Simulation summary

crystal	space group	case	method	remark	result	experiment
CdZn3O4	Pm	-1.5% biaxial strain in the (001) plane	DFT-PBE	-	CBM effective mass 0.08 m₀	-
In₅N₂Sb₃	I-4m2	+1.6% biaxial strain in the (001) plane	revPBE+D3(BJ)	-	mean density of states in a window of roughly ±0.2 eV centred on E_F 0.344 states/eV per atom	-
S₄SnTi	-	2D form	DFT-r2SCAN	-	calculated E_g^dir 1.003 eV	-
cubic lanthanum aluminate	Pm-3m	-3% uniaxial strain along [110]	DFT-PBE	-	crystal density 6.526 g cm⁻³; mean distance to the closest neighbouring atom 2.036 Å; shortest bond length from La to its first coordination sphere 2.614 Å; distance from lanthanum to the furthest atom in its first coordination sphere 2.703 Å; average lateral strain 0.694 %	unstrained LaAlO3 (perovskite, R-3c): density 6.532 g/cm³ (from unit-cell volume)
paraelectric PS₃Sn	-	+0.75% biaxial strain in the (001) plane	PBE0@PBE	-	calculated energy gap 3.19 eV	-
PbSb₂Te₄	-	2D form	WC	-	calculated E_g^dir 1.028 eV	-
Co₄CuNi₃	Pmmm	-	DFT-PBE	-	mean density of states in a window of roughly ±0.2 eV centred on E_F 1.185 states/eV per atom; electron spin polarization in an energy window around E_F -73.24 %; largest single-site spin moment (m_max) 1.771 μB	-
FeMnNb₂	P4/mmm	-	vdW-DF-C09	-	magnetization M 0.18 μ_B/atom	-
magnesium aluminate spinel	-	-	DFT (LDA)	doubtful: it includes the strain energy of another functional's geometry	formation enthalpy -3.33 eV/atom	formation enthalpy -2299.1 kJ/mol (298.15 K, oxide melt solution calorimetry)
FeLiS₂	C2/m	-	r²SCAN+rVV10	-	magnetization M 0.00 μ_B/atom	-
Ta2NbW2C5	R-3m	at 10 GPa	DFT-PBEsol	-	lattice parameter a 3.084 Å; c-axis length 37.83 Å; crystal density 14.11 g cm⁻³; mean distance to the closest neighbouring atom 2.170 Å; shortest bond length from Nb to its first coordination sphere 2.206 Å; distance from niobium to the furthest atom in its first coordination sphere 2.206 Å	-
B₄Gd₂Rh₂Ru₃	Pbam	-	PBE+U	-	lattice parameter a 9.135 Å; b-axis lattice constant 10.07 Å; c-axis length 3.098 Å	-